Calculations on C substituting for Si at the coincidence interface of Si-terminated NiSi2(111) with Ta-terminated WC-type TaN(0001) (one solute atom per 0.88 nm², matched at 7:12 surface cells, rotated by 10.9°, TaN strained by -1% and -1%) with DFT-r2SCAN (remark: not checked against measurements; an idealized interface, with no sites tried inside the TaN; the host has moments that may be an artifact; the conductor would break within itself first) yield a free-surface segregation energy from its most stable form, off the lattice sites beside an empty Si site, in bulk NiSi2 (negative if bound) (solute on the TaN fracture surface) of -3.20 eV.